Simulation summary

the study of a magnetic slab (r2SCAN) run on Y2MnCo2 (Cmce, no. 64) finished: calculated gap in the insulating spin channel at the face = 0.00 eV